bixbyite In2O3 (Ia-3), N on O's site next to a vacancy of In, charge +1, spin 1/2, on the In site with 6 O at a mean 2.19 Å, about C1 symmetry, nucleus: In with 6 O at 2.11 to 2.39 Å, 3.55 Å from the atom with the most spin by HSE06 hybrid DFT (remark: this charge is never the stable one; the isotropic part lacks core polarization) -> Fermi contact hyperfine parameter a of ¹¹⁵In 14.7 MHz, ¹¹⁵In anisotropic HF coupling A_aniso (A∥ = A_iso + 2A_aniso) 1.47 MHz